{"formula": "hexagonal gallium(III) sulfide", "sg": "P6_1", "case": "Co incorporated on the Ga sublattice (site 1 of 2), 1 of 12 replaced", "xc": "MACE-MPA-0 (machine-learned potential)", "energy of substitution [eV]": 2.02}
{"formula": "As2Ga2InP", "sg": "P3m1", "case": "Se incorporated on the P sublattice (site 2 of 2), 1 of 8 replaced", "xc": "MS-B86bl", "remark": "doubtful: it includes the strain energy of another functional's geometry", "energy of substitution [eV]": 0.14}
{"formula": "HfRh4SiZn2", "sg": "P4/mmm", "case": "Sb incorporated on the Si sublattice, 1 of 4 replaced", "xc": "DFT (PBEsol)", "energy of substitution [eV]": 1.54}
{"formula": "gallium(II) sulfide", "sg": "R-3m", "case": "Al incorporated on the S sublattice, 1 of 26 replaced", "xc": "TM", "remark": "doubtful: it includes the strain energy of another functional's geometry", "energy of substitution [eV]": 4.46}